First-principles data

Hf3SiO8 in I-42m, (110) facet by r2SCAN => surface energy γ 1.57 J m⁻²
NaCuSe2 in P2_1/c, temperature: 300 by r2SCAN+rVV10 => lattice thermal conductivity κ_L in the c direction at 300 K from the phonon BTE with the r2SCAN functional 0.93 W/(m·K)
chalcopyrite LiGaTe2, gap: own by MPB, on r2SCAN+rVV10 => min. wavelength for anomalous dispersion (negative β_2) in a waveguide 927 nm
SrGa4O7 in C2/c by HSE06 => calculated band-gap energy 4.36 eV
Cs2Te2 in Pbam by HSEsol => formation energy per atom -1.00 eV atom⁻¹
Cr2TeO6 in P42/mnm by Meep, on r2SCAN+U with the gap of HSE06 => ER of the wire-grid polarizer (WGP) at 193 nm 24.5 dB, wire-grid polarizer transmittance at 193 nm 27 %
Pb5Zr2Ti3O15 in Pmm2 by r2SCANh => ε_inf 5.50, lowest Γ-point optical vibrational wavenumber 10 1/cm, highest Γ-point phonon frequency including LO–TO splitting 839 1/cm
Sr2Pd3Sn5 in Ibam by r2SCAN => electron-phonon resistivity at 300 K along the direction of highest conductivity 34.76 μΩ-cm
CCl2F2 in Fdd2 by rev-vdW-DF2 => net magnetic moment μ 0.00 μ_B/atom
Ti3Ni4Zn in R-3m by r2SCAN (remark: the magnetic order is undecided) => largest atomic magnetic moment 0.14 Bohr magnetons, magnetization 0.00 T, abs(P(E_F)) 0.00 %, energy advantage of parallel spin alignment over the best alternative arrangement 0.0 meV per magnetic atom
δ-WN in P-6m2 by r2SCAN, for the best-conducting or the mean polarisation (remark: above a zero of ε1 at 2.69 eV that is too damped to count) => first plasmon energy E_p (best-conducting or mean polarisation) 15.24 eV
SrCa2Ir in Pnma, spin-orbit: if heavy by the Boltzmann equation for a metal (r2SCAN, scaled by Ziman's formula, with PBEsol's spin-orbit correction) => r2SCAN Ziman electron-phonon resistivity at 77 K, SOC-corrected where applicable 12.01 μΩ-cm
Zn3MoN4 in Pmn2_1, temperature: 900, bands: hse06, doping: 19 by Boltzmann transport at a constant relaxation time (r2SCAN's bands fitted to HSE06's, with spin-orbit coupling) => p-type Seebeck coefficient S (10¹⁹ cm⁻³, 900 K, CRTA) 533 μV/K, m*_cond (10¹⁹ holes/cm³, 900 K) 2.34 m₀, Fermi surface complexity factor at a hole concentration of 10¹⁹ cm⁻³ and 900 K 0.8, maximum p-type power factor at 900 K (τ = 10 fs) 27.8 μW/(cm K²), p-type PF_max (best axis, 900 K, τ = 10 fs) 33.8 μW/(cm K²), best-to-worst-axis S²σ ratio at 900 K, at the hole concentration that maximizes the best-axis S²σ 1.7
RaGeO3 in R-3m by r2SCAN => formation energy per atom -2.32 eV atom⁻¹
GaAl3O6 in P-1 by HSE06 (remark: without LO-TO splitting) => top zone-centre optical mode 825 1/cm
TmMn6Sn6 in P6/mmm, (10-11) facet by r2SCAN => electron work function 4.36 eV
SnGe3O8 in P3221, temperature: 300 by Boltzmann equation in the hybrid HSE06 => average κ_L at 300 K (HSE06, BTE) 2.63 W/(m·K), phonon thermal conductivity κ_ph in the direction where it is lowest, from the Boltzmann equation with HSE06 at 300 K 1.80 W/(m·K), highest-to-lowest directional ratio of lattice thermal conductivity κ_l at 300 K obtained by solving the BTE with HSE06 2.37, phonon ⟨Γ/ω⟩ at 300 K (HSE06, BTE) 2.20 %, relative coherence contribution to the lattice thermal conductivity at 300 K (BTE, HSE06) 18.00 %
Hf3AlB8 in P6/mmm by phonons alone in r2SCAN, at 300 K => electronic mean free path ℓ at T = 300 K calculated with r²SCAN 22.0 nm
CaZr2Ir2 in I4/mmm, spin-orbit: if heavy by the Boltzmann equation for a metal (on r2SCAN's electron-phonon coupling, with PBEsol's spin-orbit correction) => intrinsic (phonon-limited) resistivity ρ at 300 K 40.62 μΩ-cm, phonon-limited resistivity at 300 K along the most conductive direction (r2SCAN, with any spin-orbit correction) 28.20 μΩ-cm, ρ_max/ρ_min over directions (r2SCAN, SOC-corrected where applicable) 12.08, electron λ_mfp (300 K, r2SCAN, any SOC correction applied) 4.7 nm, Drude relaxation time at 300 K (r2SCAN, with any spin-orbit correction) 10.5 fs, r2SCAN resistivity of a square wire of width 8 nm at 300 K, including any spin-orbit correction 37.6 μΩ-cm
scheelite-type KTcO4 by HSE06 => calculated minimum direct energy gap 5.03 eV, calculated band gap including spin-orbit coupling 5.02 eV, ρ_calc 3.14 g cm⁻³, E_compound − E_competing phases -153 meV/atom
CsCu3TiSe4 in P2 by r2SCAN+rVV10 => cell volume per atom 26.5 Å³/atom
Cd2HfO4 in C2/m by r2SCAN => net magnetic moment μ 0.00 μ_B/atom
Ni3(O2)4 in R-3 by r2SCAN => ρ_calc 5.02 g cm⁻³, cohesive energy per atom 3.89 eV atom⁻¹, density of states at the Fermi energy 0.30 per eV per atom
MgZn3Se4 in I-42m by r2SCAN => formation energy per atom -0.99 eV atom⁻¹